Calculated properties

| crystal | space group | system | method | remark | A$_{iso}$(¹⁷⁷Hf) [MHz] | ¹⁷⁷Hf anisotropic hyperfine parameter b (A∥ = a + 2b) [MHz] |
|---|---|---|---|---|---|---|
| monoclinic hafnium oxide | P2$_{1}$/c, no. 14 | substitutional C on the O site paired with substitutional N on the O site, charge 0, spin 1/2, on the O site with 4 Hf at a mean 2.20 Å and the O site with 3 Hf at a mean 2.08 Å, about C1 symmetry, nucleus: Hf with 6 O at 2.02 to 2.36 Å and 1 C at 2.31 Å, 2.31 Å from the atom with the most spin | r2SCAN on HSE06 geometries | this charge is never the stable one; the isotropic part lacks core polarization | -35.3 | 1.85 |